formula	space group	system	method	remark	result
clean surface of InGaZnO4 in the amorphous phase	-	C atom (in C5H5Mg; bonded to H and 2 C) of reacted MgCp2 (split into C5H5Mg (on O and Zn) and C5H5 (on In)), at a coverage of 0.86/nm²	r2SCAN ΔSCF on r2SCAN+rVV10 geometries	its lab check passed, but had no case like this; one small patch, and a learned potential made the glass; other products may be lower	BE(C 1s) relative to E_vac of the surface prior to adsorption (single-line experimental calibration) 289.86 eV
densified amorphous SiO2	-	one CH4 molecule	PBE0-D3(BJ) on r2SCAN+rVV10 geometries	not checked against measurements; the glass is a bond-switching model	insertion energy at the most favorable site (from the gas phase, negative when bound, median across 5 cells) 0.07 eV
a bilayer of MoSSe (Se-Mo-S from the bottom) on WSe2 in AbA CbC stacking	-	sites lettered from the bottom, anions in capitals, strained to a common lattice	optB86b-vdW	not checked against measurements	absolute VBM position (referenced to the vacuum above) -5.996 eV; CBM vs. vacuum (top surface) -4.704 eV
initially bare rutile TiO2(110), after adsorbing 0.9 HF per nm²	-	reaction HF(g) → HF(surface, split or whole), 1.15 nm² cell	HSE06//r2SCAN+rVV10	not checked against measurements; sensitive to the slab's thickness	cumulative average reaction energy up to this coverage, starting from zero -1.46 eV
monoclinic ZrO2	P21/c	interstitial N, in its lowest form at each charge	DD-r2SCAN	not checked against measurements	relaxation volume ΔV_rel of the +1 charge state, Fermi energy at the valence band edge 1.6 Å^3; V_rel (q = +1, EF = CBM) 1.9 Å^3; dE_f/dε_∥ ((001) biaxial strain, tension positive, charge state +1, EF = E_VBM) -74 meV/%; dE_f/dε (uniaxial stress ∥ [100], tensile ε > 0, q = +1, EF = E_VBM) 15 meV/%
TbScO3 in its perovskite form	-	Pnma, fully optimized at zero pressure	r2SCAN+rVV10	not checked against measurements	average distance from Tb to its bonded neighbors 2.338 Å; minimum first-shell bond length R_min of Tb 2.228 Å; CN_eff(Tb) 5.9; maximum displacement of terbium atoms from their ideal sites 0.37 Å; average distance from Sc to its bonded neighbors 2.093 Å; minimum first-shell bond length R_min of Sc 2.075 Å
3C-SiC (F-43m) containing 1.8×10²¹ cm⁻³ of substitutional N_C (3.7% of the C sublattice)	-	periodically repeated neutral dopants, lattice constants fixed at the undoped r2SCAN values, no SOC	HSE06 on r2SCAN geometries	not checked against measurements	Fermi level referenced to the CBM in the charged, jellium-compensated undoped cell with as many conduction electrons 0.745 eV
GaN (P63mc) with O on 2.78% of the N sites (1.2×10²¹ cm⁻³)	-	periodic array of neutral dopants, at the undoped r2SCAN lattice, no spin-orbit coupling	TASK on r2SCAN geometries	the same calculation in HSE06 missed its lab check	free-carrier optical mass for light polarised along c (rigid-band host, equal electron concentration) 0.409 m_e; optical effective mass perpendicular to the c axis (undoped host, rigid bands, same electron concentration) 0.465 m_e
amorphous WO3 surface bearing 4.1 OH groups per square nanometer, a model of the native oxide on W metal	-	MoOCl4 adsorbed, cell footprint 1.46 nm²	HSE06-D3(BJ)//r2SCAN+rVV10	not checked against measurements; one patch of a glass that a learned potential made	adsorption energy for molecular (undissociated) adsorption, negative if favourable -1.12 eV
theta-Al2O3	C2/m	H_i–H_i complex, charge 0, Cs symmetry, local vibrational mode: the 3rd highest of 5, a rattling of H2 mixed with its rotation, which is far from harmonic	HSE06 at r2SCAN's lattice	-	harmonic frequency 1103 cm⁻¹
HfO2 with the monoclinic P21/c structure, Eu acceptors on 6.25% of the cation sublattice, O-site vacancies (1.56%) providing charge compensation	-	zero stress, one Hf30Eu2O63 special quasirandom structure (SQS)	r²SCAN	not checked against measurements	one third of the trace of the optical dielectric tensor 4.49
Hf0.5Zr0.5O2 (polar orthorhombic, Pca2_1) co-doped with Y on 12.5% and Ge on 6.25% of cation sites, with charge-compensating vacancies on 3.12% of the O sublattice	-	no applied stress, random alloy modelled by one Hf13Zr13Y4Ge2O62 SQS, single-domain, axis convention: 1 the longest axis, 3 parallel to P on the fluorite-referenced branch	r2SCAN+rVV10	not checked against measurements	elastic stiffness constant C11 327 GPa; elastic stiffness constant C22 369 GPa; elastic stiffness constant C33 357 GPa; elastic stiffness constant C23 120 GPa; elastic stiffness constant C13 101 GPa; elastic stiffness constant C12 127 GPa
a-Si3N4 surface bearing 4.3 NH2 groups and 4.3 NH groups per nm²	-	Ge2H6 adsorbed, cell footprint 1.16 nm²	transition-state theory on r2SCAN+rVV10	not checked against measurements; one patch of a glass that a learned potential made; the slab has a lower form	Arrhenius activation energy of molecular desorption at 250 °C 0.39 eV; log10(ν_des / s⁻¹) for desorption of the intact molecule at 250 °C 16.0; log10(k_des/s⁻¹) for molecular desorption at 150 °C 11.4; log10(k_des/s⁻¹) for molecular desorption at 250 °C 12.3; log10(k_des/s⁻¹) for molecular desorption at 350 °C 12.9
reaction H2O2 + SiH2(GeH3)2 → H2O + SiH2(GeH3)(OGeH3) in aqueous solution	-	1 M undissociated species in pure water, implicit solvent only	LC-ωPBE-D3(BJ)/SMD//B3LYP-D4	checked against only a few measurements	reaction free energy at 25 °C -411.7 kJ mol⁻¹
gas-phase reaction WOBr4 + H2 → W(O)HBr3 + HBr	-	-	ωB97M(2)//PBE0-D3(BJ)	not checked against measurements	molar enthalpy of reaction, Δ_rH_m, at 298 K 64.3 kJ mol⁻¹
elementary step SiH3CH3* + * → SiH2CH3* + H* on NiSi2(111) with Si termination	-	-	r2SCAN+rVV10//rev-vdW-DF2	the same calculation in rev-vdW-DF2 missed its lab check	activation energy from the adsorbed reactant 0.67 eV; ETS − E(gas-phase reactant) 0.40 eV
Cl-covered monoclinic HfO2(-111), 9.2 Cl atoms/nm²	-	reaction Hf(hfac)* + 3 Cl* → Hf vacancy + HfCl3(hfac)(g) at a top Hf atom (originally bonded to 4 O and 3 Cl), simulation cell with a 1.31 nm² cross-section parallel to the surface	rev-vdW-DF2//r2SCAN+rVV10	not checked against measurements; includes the strain of a crowded layer; may include a rearrangement of the surface	etch product desorption energy 1.65 eV
the reactant complex of the gas-phase addition WO2Cl2 + HCHO → W(HCOO)(OH)Cl2	-	singlet	PW6B95-D3(BJ)//ωB97X-D3(BJ)	not checked against measurements; strong spin-orbit coupling is left out	relative enthalpy at 298 K (vs. separated reactants) -38.1 kJ mol⁻¹
bond-cleaving attack of HF, accompanied by AcOH, on the Si–N bond of the Si3N4 cluster model SiF3-NHSiH3 in water	-	explicit solvation by 3 extra waters, 1 molar etchant in preassociated form, associative channel	r2SCAN-D4/SMD//B3LYP-D4	this method missed its lab check; ωB97M-V's Si-N barriers are far below those from measured etch rates	effective activation Gibbs energy at 25 °C (maximum rise above the lowest preceding minimum, reactants included) 36.9 kJ mol⁻¹; decadic logarithm of the Eyring–Polanyi rate per bond in s⁻¹ at 25 °C with the pre-formed etchant complex at 1 mol dm⁻³ 6.3
hexagonal GeO2	-	V_O defect, most favourable atomic arrangement for each defect charge	HSE06	not checked against measurements	variation in defect formation energy with Fermi level at the top of the valence band, charge state +2, isotropic volume change of -1.5% -59 meV; variation in defect formation energy with Fermi level at the top of the valence band, charge state +2, isotropic volume change of +1.5% 63 meV; formation enthalpy change of the defect in charge state +2 with -2% equibiaxial strain in the (001) plane, Fermi energy at the valence-band edge -165 meV; change in defect formation energy at -1% strain under uniaxial stress along [100] for charge state +2, most favorable orientation, Fermi level at the VBM -100 meV; change in defect formation energy at +1% strain under uniaxial stress along [100] for charge state +2, most favorable orientation, Fermi level at the VBM -42 meV
Y2RhSi3	P63/mmc	r2SCAN structure	HSE06 + Boltzmann transport with a constant mean free path	not checked against measurements	Δρ⊥/ρ0 (orbital, averaged over three axes, Bλ = 100 T·nm) 4.2 %; Δρ⊥/ρ0 (orbital, averaged over three axes, Bλ = 1000 T·nm) 97 %; orbital contribution to the longitudinal magnetoresistance at Bλ = 100 T nm, averaged over x, y and z 1.8 %; orbital contribution to the longitudinal magnetoresistance at Bλ = 1000 T nm, averaged over x, y and z 22 %
amorphous SiBCN with 8% H (modelled as Si28B24N54C8H10)	-	reaction Si-N + NH3 → Si-NH2 + H-N of one molecule with one Si-N bond, at one 1.75 Å bond picked as typical, with the attacked Si bonded to 4 N, and the leaving N to 3 Si at angles of 99° and 125° to the bond, with the molecule beside it, before it reacts	r2SCAN+rVV10	the glass is a bond-switching model	attacked-Si Bader charge 3.11 e; partial charge (Bader) on the leaving N -2.32 e; atoms-in-molecules (AIM) net charge of the molecule's nitrogen -1.18 e; Bader charge on the transferred H atom 0.41 e
Ge(100)-(2×1), with one OH and one H on each dimer, and every OH on the same side of the row	-	band of the bend of OH bonded to Ge (the lower in wavenumber of 2 such; one mode per cell) at the reacting site after the step O-H* + HfCl4 → O-HfCl3* + HCl, 1.3 nm² cell	rev-vdW-DF2	the product may have lower forms	harmonic vibrational frequency 879 cm⁻¹
one Al atom on free-standing monolayer 1H-MoS2 with a 21.8° tilt boundary of pentagons and heptagons, with S-S bonds	-	-	HSE06+rVV10 on r2SCAN+rVV10 geometries	not checked against measurements; the highest hop lies on one face, not in the crossing; leaving the opening costs more	trans-sheet penetration energy barrier measured from the deepest adsorption or binding site 1.78 eV
polar orthorhombic (Pca21) ZrO2 with Ga on 6.25% of the cation sites, Sc on 6.25% of the cation sites and compensating vacancies on 3.12% of the O sites	-	stress-free, one quasi-random Zr28Ga2Sc2O62 cell, single domain, axis 1 the long one and 3 along the polarization as counted from fluorite	LDA	not checked against measurements; the polar phase is strongly distorted; functionals disagree widely	d33,f with in-plane substrate clamping, along c -24.19 pm/V
Nb at the bcc Mo Σ11 (332)[1-10] symmetric tilt boundary	-	on the Mo site under the strongest compression, 1 solute/0.93 nm²	r²SCAN	this method missed its lab check	solute binding energy relative to a substitutional site in bulk Mo, negative if bound 0.10 eV
a Si dangling bond (backed by three O) near the interface of SiO2 on Si0.75Ge0.25(110) strained to Si	-	4.3 Å into the amorphous SiO2 from interface 2, total charge 0, reaction: Si• + HF → Si-F + H	r²SCAN	one path at one site in one model; not checked against measurements	initial-state energy relative to the isolated neutral dangling bond and gas-phase HF -0.10 eV; transition-state energy relative to the isolated neutral dangling bond and gas-phase HF 0.62 eV; formation energy of the final state from the neutral dangling bond and gas-phase HF -1.06 eV; reaction energy from isolated reactants to isolated products -1.03 eV
bare C54-phase TiSi2(001)	-	tricarbonyl(trimethylenemethane)ruthenium adsorbed on a full inhibitor layer of 3-hexyne (bound by hexyne → C6H9* + H*; 2.6 per nm²), less one molecule per cell,, cell footprint 1.57 nm²	optB88-vdW//r2SCAN+rVV10	not checked against measurements; the slab has a lower form	adsorption energy for molecular (undissociated) adsorption, negative if favourable -1.12 eV
2H-WS2	P63/mmc	N on S's site next to interstitial H, 2H polytype, at the measured lattice, charge 0, atom: W with 1 N at 2.10 Å and 5 S at 2.40 to 2.41 Å, 2.1 Å from the defect	r²SCAN	-	ground-state Bader charge of W 1.49 e; Δq_Bader(W) relative to the pristine bulk 0.11 e
amorphous mixed oxide of indium, gallium and zinc in the atomic proportions 3:1:1	-	O atom (bonded to 3 In at 2.08 to 2.28 Å), defect-free quenched configuration #2	r²SCAN	such values missed their lab check; a learned potential made the glass	¹⁷O NMR quadrupolar coupling parameter C_Q 4.24 MHz; quadrupolar asymmetry parameter ηQ 0.03
bare TiC(100)	-	reaction SiMe3(NMe2) → C5H14NSi* + H* (by C-H scission; SiMe3(NMe2) = (dimethylamino)trimethylsilane), 1.21 nm² cell	r2SCAN+rVV10	-	QTAIM charge of the reacting Ti atom at the transition state 1.81 e; QTAIM charge of the reacting H atom at the transition state 0.18 e
gas-phase dissociative ionization e⁻ + TiMeF → TiMe⁺ + F + 2 e⁻	-	-	CCSD(T)//ωB97X-D3(BJ)	not checked against measurements	0 K thermochemical limit for the reaction 12.94 eV